a free-standing HfO2 slab (parent phase: tetragonal P42/nmc, orientation: (112), cation layers: 8) (indexed using lattice parameters 3.6, 3.6 and 5.2 Å, applied biaxial strain of -1.5%, nothing adsorbed) was studied in PBEsol on r2SCAN+rVV10 geometries (remark: not checked against measurements; it may have no barrier to the lower form; only metastable), where its specific surface energy (mean of both faces, relative to the equally strained crystal) equals 1.64 J m-2, its E − E_bulk(monoclinic P21/c, unstrained) equals 599.5 meV per cation and its magnitude of the vacuum potential step across the slab equals 0.00 eV.